Compound; Space group; Functional; Remark; Enthalpy of mixing ΔH_mix from the Immm end members Au4Ag and Cu4Ag [meV/atom]
Cu3AuAg; C2/c; r2SCAN; doubtful; -2.690